| crystal | space group | functional | calculated least direct gap [eV] | density [g/cm³] | energy above competing phases [meV/atom] |
|---|---|---|---|---|---|
| tetragonal Be2NiO3 (beryllium nickel oxide) | P42/mmc, no. 131 | HSEsol | 3.28 | 4.55 | 76 |